## the reaction CH3CH2I* → C2H5* + I* on Rh(111) precovered with 1.9 (EtCp) per nm², 1.57 nm² cell
RPBE//rev-vdW-DF2 results
barrier height from the adsorbed reactant to the transition state: 0.38 eV
reverse activation energy relative to the separately adsorbed products: 1.60 eV

## the reaction Ru(Me-amd)2(CO)2* → Ru(Me-amd)2(CO)* + CO* on Ru(10-15) precovered with 5.9 O per nm², 1.69 nm² cell, Me-amd: N,N'-dimethylacetamidinate
rev-vdW-DF2 results
remark: this method missed its lab check on clean surfaces' barriers; the layer rearranges into a higher form than its reference, and a lower one may exist; the search may have missed a lower arrangement of the layer; only an estimate, as no saddle converged
barrier height from the adsorbed reactant to the transition state: 0.63 eV
ETS relative to the gas-phase reactant: -3.25 eV

## the reaction CF3C(O)2CHC(CF3)O* → CF3C(O)2CC(CF3)O* + H* on Ir(100)
RPBE//rev-vdW-DF2 results
barrier height from the adsorbed reactant to the transition state: 0.58 eV